Computed values

r²SCAN run on MgAg₂Al intermetallic (space group #123) finished: bulk modulus = 88 GPa
r²SCAN run on Zr₃Ti intermetallic (space group #194) finished: interband ε2 (3 eV) = 15, interband ε2 (5 eV) = 8.1
r²SCAN run on CrPd₄Cu₃ intermetallic (space group #123) finished: field gradient Vzz (Cr) = 1.31 ×10²¹ V/m², field gradient's asymmetry (Cr) = 0.03, quadrupole coupling size (Cr) = 4.75 MHz, highest NQR line (Cr) = 2.38 MHz, field gradient Vzz (Pd) = -3.23 ×10²¹ V/m², field gradient's asymmetry (Pd) = 0.43
r2SCAN shifted to the HSE06 gap run on Ca3Ti2O7 (space group Cmc21) finished: onset of direct absorption at 1 per μm = 4.18 eV, calculated onset above band gap = 0.12 eV, onset of direct absorption at 10 per μm = 4.65 eV, direct absorption at 589 nm = 0.00 per μm, efficiency of an ideal solar cell 0.5 μm thick by direct absorption = 0.0 %
r²SCAN run on Ca2P2S6 (space group P21/c) finished: electron mass (at 5° from the normal to the bc plane) = 0.96 m_e, electron mass (at 5° from c) = 2.0 m_e, electron mass (along b) = 3.5 m_e
r²SCAN run on primitive tetragonal LuRh₄B₄ finished: permittivity at 633 nm (ε1) = -0.50, permittivity at 633 nm (ε2) = 21
r²SCAN run on CaLa₃Ir₂ intermetallic (space group #72) finished: elastic constant (C44) = 7.9 GPa, elastic constant (C55) = 2.1 GPa, elastic constant (C66) = 10.9 GPa
r²SCAN run on Co5Pt7 (space group Cm) finished: resistivity times mean free path along worst axis = 16.0 ×10⁻¹⁶ Ω m², spin polarisation of current = 53 %
r²SCAN run on strontium calcium iridium silicide (SrCaIr₂Si₂) (space group #99) finished: permittivity at 633 nm (ε1) = 1.1, permittivity at 633 nm (ε2) = 13
r2SCAN with spin–orbit coupling run on Ca2Ni3O8 (space group C2/m) finished: valence spin splitting = 0.00 meV, valence spin splitting coefficient α = 0.00 eV Å, conduction spin splitting = 0.00 meV, conduction spin splitting coefficient α = 0.00 eV Å
r²SCAN run on Ba2TcF8 (space group C2/m) finished: formation energy = -3.44 eV per atom
r2SCAN+rVV10 run on mercury cadmium bromide (Hg₂CdBr₆) (space group #12) finished: electrons per atom (filled shells, Hg 5d) = 9.9, band centre from the valence band top (filled shells, Hg 5d) = -5.71 eV, electrons per atom (filled shells, Cd 4d) = 10, band centre from the valence band top (filled shells, Cd 4d) = -7.31 eV, electrons per atom (filled shells, Br 4p) = 5.5, band centre from the valence band top (filled shells, Br 4p) = -1.59 eV